With GGA-PBEsol, we obtain for Nb₅Ir (Cmmm) a 300 K resistivity of 8-nm-wide square nanowires calculated with spin-orbit interaction of 15.9 micro-ohm cm.

With GGA-PBEsol, we obtain for Sc2HfN3 (P-3m1) a 300 K resistivity of 8-nm-wide square nanowires calculated with spin-orbit interaction of 28.0 micro-ohm cm.

With GGA-PBEsol, we obtain for HgSb₂ (P3̄m1) a 300 K resistivity of 8-nm-wide square nanowires calculated with spin-orbit interaction of 43.4 micro-ohm cm.

With GGA-PBEsol, we obtain for Ta₄Mo₃ (C2/m) a 300 K resistivity of 8-nm-wide square nanowires calculated with spin-orbit interaction of 14.3 micro-ohm cm.

Calculations on YAgBi₂ (P4/nmm) with GGA-PBEsol yield a 300 K resistivity of 8-nm-wide square nanowires calculated with spin-orbit interaction of 66.9 micro-ohm cm.

With GGA-PBEsol, we obtain for NbMo₃ (Fm3̄m) a 300 K resistivity of 8-nm-wide square nanowires calculated with spin-orbit interaction of 15.8 micro-ohm cm.

With GGA-PBEsol, we obtain for TaMoTe₄ (Pmn2₁) a 300 K resistivity of 8-nm-wide square nanowires calculated with spin-orbit interaction of 52.6 micro-ohm cm.